First-principles data

Formula & Symmetry & Case & Theory & Result \\
\hline
Ni$_2$YSb$_2$ & - & (100)-oriented slab, roughly 9 angstroms thick, using the ordered phase's crystallographic axes, outermost nickel atoms replaced by copper & HSEsol & calculated energy gap 0.00 eV \\
Na$_2$TiF$_6$ (sodium hexafluorotitanate) & P$\bar{3}$1m & neutral $\mathrm{Ti_{Na}}$, 27-atom host supercell & optB86b-vdW & calculated largest gap near E$_F$ 4.649 eV; calculated energy gap between occupied and unoccupied states 0.036 eV \\
Au$_2$RuY$_3$ & P4/mmm & neutral $\mathrm{Au_{Y}}$ (8-fold site), 24-atom host supercell & r2SCAN & average DOS within approximately ±0.4 eV of the Fermi level 0.501 states/eV per atom \\
Al$_4$CuPd$_3$La$_2$ & P$\bar{4}$m2 & - & r2SCAN & average DOS within approximately ±0.4 eV of the Fermi level 0.675 states/eV per atom \\